Simulation summary

We ran PBE+D3(BJ) on tetragonal CdTeMoO6 (P-421m, #113) (remark: without LO-TO splitting) and found that its highest optical phonon frequency at Γ is 939 cm⁻¹.
When tetragonal tin mercury selenide (SnHgSe2) (P-4m2, #115) is calculated with DFT-PBEsol (remark: without LO-TO splitting), the highest optical phonon frequency at Γ is 139 cm⁻¹.
We ran PET-OMat-S (machine-learned potential) on Y3C2Br (P-3m1) (remark: without LO-TO splitting) and found that its highest optical phonon frequency at Γ is 514 cm⁻¹.
We ran DFT-PBEsol on TaCo2Al (P4/mmm) (remark: without LO-TO splitting) and found that its highest optical phonon frequency at Γ is 350 cm⁻¹.
When tetragonal indium telluride (InTe) (I4/mcm, #140) (biaxially strained by +2% in the (001) plane) is calculated with DFT (LDA) (remark: without LO-TO splitting), the highest optical phonon frequency at Γ is 189 cm⁻¹.
We ran Stillinger-Weber (force field) on a nanosheet of Mo2SeS3 (remark: without LO-TO splitting) and found that its highest optical phonon frequency at Γ is 498 cm⁻¹.
When orthorhombic scandium aluminum nitride (Sc3AlN4) (Pmmm, #47) (biaxially strained by +0.75% in the (100) plane) is calculated with DFT-PBEsol (remark: without LO-TO splitting), the highest optical phonon frequency at Γ is 675 cm⁻¹.
When B1 HfN is calculated with RPBE (remark: without LO-TO splitting), the highest optical phonon frequency at Γ is 472 cm⁻¹.